{"formula": "Na2AgSn", "sg": "P63/mmc", "xc": "DFT (PBE)", "density of states within about 0.2 eV of the Fermi energy [states/eV per atom]": 0.554}